| formula | space group | case | method | remark | result |
|---|---|---|---|---|---|
| ordered LaZn₂Sn₀.₅Ge₁.₅ | C222, no. 21 | Si_Ge center (4-fold site), 1 out of 9 | HISS | - | density of states within about 0.4 eV of the Fermi level 0.289 states/eV per atom |
| AuSb₂S₂ | - | Te_Sb center (5-fold site) in a sheet, 1 out of 8 | hybrid DFT (HSE06) | doubtful | calculated gap between filled and empty levels 0.000 eV |
| Ti₂Cr(101) slab | I4/mmm, no. 139 | t_film = 14.5 Å | BLYP | - | density of states within about 0.2 eV of the Fermi level 1.678 states/eV per atom |
| Cs₂MgBr₂Cl₂ | I4/mmm, no. 139 | - | MACE-MPA-0+D3(BJ) (machine-learned potential) | - | volume 33 Å³ per atom |
| Ru₅Rh₃Co₄ | P3m1, no. 156 | - | DFT (PBEsol) | - | elastic constant C13 165.2 GPa; elastic constant C33 517.8 GPa; elastic constant C44 118.7 GPa; largest spin moment on one atom 1.700 μB; Poisson's ratio (Hill average) 0.280 |
| ordered In₀.₂Ga₀.₆Al₀.₂As₀.₆Sb₀.₄ | Cm, no. 8 | - | hybrid DFT (HSE06) | doubtful: it includes the strain energy of another functional's geometry | energy of mixing from Ga4AlAs3Sb2 and In4AlAs3Sb2 in the R3m structure 9.356 meV/atom |
| A15 Ti₃Pt | - | Cd_Ti center, 1 out of 24 | DFT (PBEsol) | - | substitution energy 1.0 eV |
| Mg3N2 | P63/mmc | (10-10) surface, 6.0 Å film | vdW-DF-cx | - | electron affinity 3.0 eV |